Simulation summary

r2SCAN-D4//ωB97X-D3(BJ) gives the reactant complex (RC) of HfCl4(g) + cyclo[OSiH2OSiH2](g) → Hf(OSiH2OSiH2Cl)Cl3(g) (singlet; second reactant: a molecular model of a siloxane ring of two Si; surface modeled: silica) (remark: not checked against measurements) a ΔH(298 K) relative to separated reactants of -81.1 kJ/mol.

r2SCAN-D4//ωB97X-D3(BJ) gives a ligand-exchange intermediate for AlCl3(g) + AlI3(g) → AlCl2I(g) + AlClI2(g) (S = 0, new bonds formed and old bonds not yet broken) (remark: not checked against measurements) a ΔH(298 K) relative to separated reactants of -108.9 kJ/mol.

r2SCAN-D4//ωB97X-D3(BJ) gives the reactant complex of the gas-phase reaction Ru(chd)(CO)2 + B(OH)(OSiH3)2 → RuH(OB(OSiH3)2)(chd)(CO)2 (singlet; second reactant: a molecular model of boron's hydroxyl; surface modeled: silica; chd: 1,3-cyclohexadiene) (remark: not checked against measurements) a ΔH(298 K) relative to separated reactants of -60.8 kJ/mol.

PBE0-D3(BJ)//ωB97X-D3(BJ) predicts that the product adduct in the gas-phase ligand-exchange reaction of RhCl3 with Al(CH3)3 to give Rh(CH3)Cl2 and Al(CH3)2Cl (2S+1 = 1) (remark: not checked against measurements; a ground state's spin is unsure) has a ΔH(298 K) relative to separated reactants of -352.8 kJ/mol.

PW6B95-D3(BJ)//ωB97X-D3(BJ) gives the reactant complex of the gas-phase oxygen transfer Ni(CO)3 + N2O → NiO(CO)3 + N2 (2S+1 = 1) (remark: not checked against measurements) a ΔH(298 K) relative to separated reactants of -11.7 kJ/mol.

ωB97M-V//ωB97X-D3(BJ) predicts that the reactant complex of the gas-phase reaction Si(CH3)3(NHSi(CH3)3) + Si(NH2)(OSiH3)3 → Si(CH3)3(NHSi(OSiH3)3) + Si(CH3)3(NH2) (singlet; second reactant: a molecular model of an amino group on oxide; surface modeled: silicon oxynitride) (remark: not checked against measurements) has a ΔH(298 K) relative to separated reactants of -31.4 kJ/mol.

ωB97M-V//ωB97X-D3(BJ) gives the reactant complex of the gas-phase ligand exchange NbH3Cp2 + Al(CH3)3 → NbH2(CH3)Cp2 + AlH(CH3)2 (singlet) (remark: not checked against measurements) a ΔH(298 K) relative to separated reactants of -68.1 kJ/mol.

r2SCAN-D4//ωB97X-D3(BJ) gives the reactant complex of the gas-phase ligand exchange RhCp(CO)2 + AlCl3 → RhCl(CO)2 + AlCpCl2 (2S+1 = 1) (remark: not checked against measurements) a ΔH(298 K) relative to separated reactants of -102.0 kJ/mol.

r2SCAN-D4//ωB97X-D3(BJ) predicts that a ligand-exchange intermediate for WO2Cl2(g) + AlH3(g) → WH(O)2Cl(g) + AlH2Cl(g) (S = 0, new bonds formed and old bonds not yet broken) (remark: not checked against measurements) has a ΔH(298 K) relative to separated reactants of -96.1 kJ/mol.

ωB97M-V//ωB97X-D3(BJ) gives the complex of MoF5 with SiH3F produced in the gas-phase abstraction reaction between MoF6 and SiH3 (in the doublet electronic state) (remark: not checked against measurements) a ΔH(298 K) relative to separated reactants of -329.2 kJ/mol.

PBE0-D3(BJ)//ωB97X-D3(BJ) gives the reactant complex of the gas-phase ligand exchange PtCl2(CO)2 + AlI3 → PtClI(CO)2 + AlClI2 (singlet) (remark: not checked against measurements) a ΔH(298 K) relative to separated reactants of -79.0 kJ/mol.

PW6B95-D3(BJ)//ωB97X-D3(BJ) predicts that the entrance-channel complex of the gas-phase MoBr4 + SiH4 → MoH(SiH3)Br4 oxidative addition (on the triplet surface) (remark: not checked against measurements) has a ΔH(298 K) relative to separated reactants of -8.4 kJ/mol.

ωB97M-V//ωB97X-D3(BJ) predicts that the product complex of the gas-phase ligand exchange ZrF4 + Si2H6 → ZrHF3 + SiH3SiH2F (singlet) (remark: not checked against measurements) has a ΔH(298 K) relative to separated reactants of 57.2 kJ/mol.

PBE0-D3(BJ)//ωB97X-D3(BJ) gives the SiCl3(CH2CH2CH3)···Si(OSiH3)3 reactant complex on the gas-phase pathway to SiCl2(CH2CH2CH3) + SiCl(OSiH3)3 (doublet; second reactant: a molecular model of an E′ centre, which is a threefold Si with an unpaired electron; surface modeled: silica) (remark: not checked against measurements) a ΔH(298 K) relative to separated reactants of -26.6 kJ/mol.

ωB97M-V//ωB97X-D3(BJ) gives the reactant complex of the gas-phase oxidative addition Rh(acac) + HCl → RhH(acac)Cl (triplet; acac: acetylacetonate) (remark: not checked against measurements; a ground state's spin is unsure) a ΔH(298 K) relative to separated reactants of -56.5 kJ/mol.

PW6B95-D3(BJ)//ωB97X-D3(BJ) predicts that the product complex of the gas-phase ligand exchange Ir(acac)(CO)2 + SiCl4 → IrCl(CO)2 + SiCl3OC(CH3)(CHC(CH3)(O)) (singlet; acac: acetylacetonate) (remark: not checked against measurements) has a ΔH(298 K) relative to separated reactants of -21.4 kJ/mol.

r2SCAN-D4//ωB97X-D3(BJ) predicts that a ligand-exchange intermediate for TiI4(g) + Al(C2H5)3(g) → Ti(C2H5)I3(g) + Al(C2H5)2I(g) (S = 0, new bonds formed and old bonds not yet broken) (remark: not checked against measurements) has a ΔH(298 K) relative to separated reactants of -24.6 kJ/mol.

ωB97M-V//ωB97X-D3(BJ) predicts that the reactant complex of the gas-phase protolysis Rh(cod)Cp + HCl → Rh(cod)Cl + CpH (singlet; cod: 1,5-cyclooctadiene) (remark: not checked against measurements) has a ΔH(298 K) relative to separated reactants of -27.8 kJ/mol.

PW6B95-D3(BJ)//ωB97X-D3(BJ) gives the reactant complex (RC) of the protolysis TiBr4(g) + CH3OH(g) → Ti(CH3O)Br3(g) + HBr(g) (2S+1 = 1) (remark: not checked against measurements) a ΔH(298 K) relative to separated reactants of -44.2 kJ/mol.

PW6B95-D3(BJ)//ωB97X-D3(BJ) predicts that the prereactive complex for MoO2Br2(g) + SiF(OH)(OSiH3)2(g) → MoO(OSiF(OSiH3)2)(OH)Br2(g) (singlet; second reactant: a molecular model of a silanol beside a fluoride; surface modeled: silica) (remark: not checked against measurements) has a ΔH(298 K) relative to separated reactants of -40.8 kJ/mol.

PBE0-D3(BJ)//ωB97X-D3(BJ) gives the product adduct in the gas-phase ligand-exchange reaction of InF3 with Si2H6 to give InHF2 and SiH3SiH2F (2S+1 = 1) (remark: not checked against measurements) a ΔH(298 K) relative to separated reactants of -151.5 kJ/mol.

PW6B95-D3(BJ)//ωB97X-D3(BJ) gives the Si(OCH3)3(CH2CH2CH3)···HOSiH2OSiH2OH reactant complex on the gas-phase pathway to Si(OCH3)2(CH2CH2CH3)(OSiH2OSiH2OH) + CH3OH (singlet; path: proton relay through the neighboring OH; second reactant: a molecular model of a pair of neighbouring silanols; surface modeled: silica) (remark: not checked against measurements) a ΔH(298 K) relative to separated reactants of -53.0 kJ/mol.

r2SCAN-D4//ωB97X-D3(BJ) gives the product complex of the gas-phase silylation Ru(Me-amd)2(CO)2 + Si2H6 → Ru(Me-amd)(SiH3)(CO)2 + SiH3N(C(CH3)(NCH3))(CH3) (singlet; Me-amd: N,N'-dimethylacetamidinate) (remark: not checked against measurements) a ΔH(298 K) relative to separated reactants of -99.3 kJ/mol.

PBE0-D3(BJ)//ωB97X-D3(BJ) predicts that the reactant complex of the gas-phase reaction Si(CH3)3(NHSi(CH3)3) + Si(OH)(OSiH3)3 → Si(CH3)3(OSi(OSiH3)3) + Si(CH3)3(NH2) (singlet; second reactant: a molecular model of a lone silanol; surface modeled: silica) (remark: not checked against measurements) has a ΔH(298 K) relative to separated reactants of -48.5 kJ/mol.

ωB97M-V//ωB97X-D3(BJ) predicts that the pre-reaction complex of the gas-phase insertion SiH2Cl2 + SiH2 → SiH3SiHCl2 (2S+1 = 1) (remark: not checked against measurements) has a ΔH(298 K) relative to separated reactants of -36.9 kJ/mol.

PW6B95-D3(BJ)//ωB97X-D3(BJ) predicts that the reactant complex of the gas-phase reaction WCl5 + cyclo[NHSiH2NHSiH2] → W(cyclo[NSiH2NHSiH2])Cl4 + HCl (doublet; second reactant: a molecular model of a silazane ring of two Si; surface modeled: silicon nitride) (remark: not checked against measurements; a structure keeps a stray imaginary mode; strong spin-orbit coupling is left out) has a ΔH(298 K) relative to separated reactants of -105.8 kJ/mol.

PW6B95-D3(BJ)//ωB97X-D3(BJ) predicts that the reactant complex of the gas-phase ligand exchange TaCl5 + AlH(CH3)2 → TaHCl4 + Al(CH3)2Cl (singlet) (remark: not checked against measurements) has a ΔH(298 K) relative to separated reactants of -81.3 kJ/mol.

PW6B95-D3(BJ)//ωB97X-D3(BJ) gives the reactant complex of the gas-phase ligand exchange SiH3N(CH3)2 + Zn(C2H5)2 → SiH2(CH2CH3)(N(CH3)2) + ZnH(C2H5) (2S+1 = 1) (remark: not checked against measurements) a ΔH(298 K) relative to separated reactants of -25.3 kJ/mol.

PW6B95-D3(BJ)//ωB97X-D3(BJ) gives the reactant complex of the gas-phase insertion MoH2Cp2 + SiF2 → MoH(SiHF2)Cp2 (2S+1 = 1) (remark: not checked against measurements) a ΔH(298 K) relative to separated reactants of -58.0 kJ/mol.

r2SCAN-D4//ωB97X-D3(BJ) gives the product complex of the gas-phase ligand exchange Al(CH3CH(CH3)O)(CH3)2 + Si2H6 → AlH(CH3)2 + CH3CH(CH3)OSiH2SiH3 (2S+1 = 1) (remark: not checked against measurements) a ΔH(298 K) relative to separated reactants of -28.0 kJ/mol.

PBE0-D3(BJ)//ωB97X-D3(BJ) (ωB97X-V for some structures) gives the product complex of the gas-phase ligand exchange MoO2(acac)2 + AlH3 → MoH(O)2(acac) + AlH2(acac) (singlet; acac: acetylacetonate) (remark: not checked against measurements) a ΔH(298 K) relative to separated reactants of -218.7 kJ/mol.

r2SCAN-D4//ωB97X-D3(BJ) predicts that the entrance-channel complex of the gas-phase MoCl4 + CH3OH → MoH(CH3O)Cl4 oxidative addition (on the triplet surface) (remark: not checked against measurements) has a ΔH(298 K) relative to separated reactants of -71.5 kJ/mol.